Computed values

| formula | symmetry | system | functional | remark | surface energy [J/m²] |
|---|---|---|---|---|---|
| monoclinic CaMgAuAl | C2/m | (001) slab, d<sub>slab</sub> = 22.7 Å | MACE-MPA-0 (machine-learned potential) | - | 0.8 |
| tetragonal La<sub>5</sub>Ag<sub>4</sub>Sn | P4/mmm | (101) slab, d<sub>slab</sub> = 14.6 Å | DFT (PBEsol) | - | 1.0 |
| B5P2AsSb2 | R3m | (11-20) surface, 6.9 Å film | MS0 | doubtful: it includes the strain energy of another functional's geometry | 1.2 |
| trigonal MgLaNi<sub>2</sub>P<sub>2</sub> | P-3m1 | (11-20) slab, d<sub>slab</sub> = 4.0 Å | N12 | doubtful: it includes the strain energy of another functional's geometry | 1.2 |
| orthorhombic Bi<sub>3</sub>InTe<sub>6</sub> | Cmc2<sub>1</sub> | (110) slab, d<sub>slab</sub> = 9.6 Å | PBEsol+D3(BJ) | doubtful: it includes the strain energy of another functional's geometry | 0.3 |
| Ca2Rh | Fm-3m | (111) surface, 11.8 Å film | CHGNet 0.3.0 (machine-learned potential) | - | 0.5 |
| Sc2TiB6 | P6/mmm | (10-10) surface, 4.6 Å film | r²SCAN+D3(BJ)-ATM | - | 3.2 |
| orthorhombic Al<sub>5</sub>P<sub>2</sub>AsSb<sub>2</sub> | Imm2 | (100) slab, d<sub>slab</sub> = 6.1 Å | DFT (r2SCAN) | - | 0.8 |